First-principles data

Q: What does PBEsol on r²SCAN geometries give for slip by 1/2[1-11] on (110) in cobalt monoaluminide (space group Pm-3m) (under 2% compressive biaxial strain in the plane) (remark: not checked against measurements)?
A: The γ_usf, relaxed parallel as well as perpendicular to the slip plane is 1291 mJ/m².

Task: estimate the HSE06 on r²SCAN geometries result for slip by 1/3[1-100] on (0001) in aluminium nitride (space group P6₃mc) (in the glide set, with 2×10²⁰ free electrons per cm³) (remark: not checked against measurements).
Answer: γ_usf with in-plane atomic positions held fixed and relaxation along the plane normal 2462 mJ/m² and GSFE at full slip (normal relaxation only) 186 mJ/m²

Task: estimate the LDA on r²SCAN geometries result for slip by 1/2[1-10] on (111) in purple gold (space group Fm-3m) (between atomic planes 0.87 Å apart, between its closer planes) (remark: not checked against measurements).
Answer: γ_usf with in-plane atomic positions held fixed and relaxation along the plane normal 2168 mJ/m²

Q: What does PBEsol on r²SCAN geometries give for slip by 1/2[1-10] on (111) in zinc telluride (space group F-43m) (in the glide set) (remark: not checked against measurements)?
A: The γ_usf with in-plane atomic positions held fixed and relaxation along the plane normal is 2058 mJ/m².

Q: What does LDA on r²SCAN geometries give for slip by 1/3[2-1-10] on (0001) in zirconium (space group P6₃/mmc) (remark: not checked against measurements)?
A: The γ_usf with in-plane atomic positions held fixed and relaxation along the plane normal is 426 mJ/m².

Task: estimate the r²SCAN result for slip by [010] on (101) in nickel monosilicide (space group Pnma) (between atomic planes 1.36 Å apart, axes b < a < c) (remark: not checked against measurements).
Answer: γ_usf with in-plane atomic positions held fixed and relaxation along the plane normal 1574 mJ/m², u_max/u_slip on the γ-line, with relaxation only perpendicular to the slip plane 0.5 and maximum restoring stress, relaxation along the plane normal only 14.94 GPa

Task: estimate the r²SCAN result for slip by [0001] on (10-10) in elemental silicon (space group P6₃/mmc) (between atomic planes 2.21 Å apart) (remark: not checked against measurements).
Answer: γ_usf with in-plane atomic positions held fixed and relaxation along the plane normal 1454 mJ/m², u_max/u_slip on the γ-line, with relaxation only perpendicular to the slip plane 0.23 and maximum restoring stress, relaxation along the plane normal only 16.37 GPa

Task: estimate the r²SCAN result for slip by 1/3[1-100] on (0001) in gallium(III) phosphide (space group P6₃mc) (in the glide set) (remark: not checked against measurements).
Answer: γ_usf with in-plane atomic positions held fixed and relaxation along the plane normal 1414 mJ/m², u_max/u_slip on the γ-line, with relaxation only perpendicular to the slip plane 0.5, maximum restoring stress, relaxation along the plane normal only 21.09 GPa and GSFE at full slip (normal relaxation only) -34.7 mJ/m²

Q: What does PBEsol on r²SCAN geometries give for slip by 1/3[-12-10] on (10-10) in Hf (space group P63/mmc) (under 3% compressive strain along the plane's normal, counting the work against that constant stress) (remark: not checked against measurements)?
A: The γ_usf with in-plane atomic positions held fixed and relaxation along the plane normal is 462 mJ/m².

Q: What does r²SCAN give for slip by [010] on (101) in palladium monosilicide (space group Pnma) (between atomic planes 1.55 Å apart, axes b < a < c) (remark: not checked against measurements)?
A: The γ_usf, relaxed parallel as well as perpendicular to the slip plane is 972 mJ/m² and the normalized displacement at the GSFE curve maximum, with sideways relaxation also allowed is 0.5.

Task: estimate the PBEsol on r²SCAN geometries result for slip by 1/3[-12-10] on (10-10) in InN (space group P63mc) (between atomic planes 2.05 Å apart, with 10×10²⁰ free electrons per cm³) (remark: not checked against measurements).
Answer: γ_usf with in-plane atomic positions held fixed and relaxation along the plane normal 1389 mJ/m²

Task: estimate the LDA on r²SCAN geometries result for slip by 1/2[1-10] on (110) in indium(III) phosphide (space group F-43m) (remark: not checked against measurements).
Answer: γ_usf, relaxed parallel as well as perpendicular to the slip plane 1149 mJ/m²